Computed values

When tetragonal Cu1 P1 Te3 in P42/mnm (-2.25% (001) biaxial strain) is calculated with MS-PBEl, the DOS within ~0.4 eV of EF is 0.430 states/eV per atom. When tetragonal Ge4 Ir5 Ru1 Ta2 in I4/mmm (+0.8% (001) biaxial strain) is calculated with DFT (PBEsol), the DOS within ~0.4 eV of EF is 0.489 states/eV per atom, the energy difference ΔE with respect to the unstrained lattice is 2.602 meV atom⁻¹ and the mean biaxial stress (tension positive) is 3.423 GPa. When rhombohedral Ba4 Bi1 O6 in R-3c (+2.4% (10-10) biaxial strain) is calculated with optPBE-vdW, the DOS within ~0.4 eV of EF is 0.235 states/eV per atom. We ran r2SCAN+rVV10 on orthorhombic Co1 Mn1 V6 in Cmmm (pressurized to 7.5 GPa) and found that its DOS within ~0.4 eV of EF is 0.789 states/eV per atom. We ran vdW-DF2 on orthorhombic Co3 Cu1 Zr8 in C222 (-1% (010) biaxial strain) and found that its DOS within ~0.4 eV of EF is 1.361 states/eV per atom, its energy difference ΔE with respect to the unstrained lattice is 1.011 meV atom⁻¹ and its mean biaxial stress (tension positive) is -0.757 GPa. When orthorhombic Co6 Ir1 Ti5 in Cmmm is calculated with HSE12, the DOS within ~0.4 eV of EF is 0.305 states/eV per atom. We ran HSE06 hybrid DFT on tetragonal Fe2 Pt5 Zn1 in I4/mmm (ferromagnetic (001) sheets with alternating magnetization) and found that its DOS within ~0.4 eV of EF is 0.374 states/eV per atom and its maximum spin magnetic moment on a single atom is 3.636 Bohr magnetons. We ran r2SCAN+SOC on Ag8In3Sn in R3m (remark: doubtful: the k-mesh, or the interpolation on it, may be too coarse) and found that its DOS within ~0.4 eV of EF is 0.326 states/eV per atom.